DFT results

[optB86b-vdW] Y2RuNi3P4 in P-4m2, tetragonal, neutral point defect P_i, 30-atom supercell: electronic density of states near the Fermi level (within about 0.4 eV) = 0.433 states/eV per atom